Calculated properties

Formula; Symmetry; Method; Heat of formation [eV atom⁻¹]
Hf6PtBi2; P-62m, hexagonal; r2SCAN meta-GGA; -0.45
BaSrMgBi2; Cmc21, orthorhombic; r2SCAN+rVV10; -1.02